DFT results

At the r2SCAN level, TlIn2WO3F3 (R3, rhombohedral) shows an E_form of -2.00 eV/atom. According to HSE06, the (010) face of Cd5S2Se2Te (Cm, monoclinic) (8.6 Å film) has a calculated band gap of 2.36 eV. According to PBEsol, the neutral In vacancy (V_In) in CaInGe (P6_3/mmc, hexagonal) (36-atom cell, from the pure elements) has a formation energy of 0.54 eV. At the r2SCAN+D3(BJ) level, a P atom occupying a S lattice site (P_S) (next to 3 Mo) in TaMoSSe3 (P3m1, trigonal) (1 in 6) shows a substitution energy E_sub of 1.70 eV.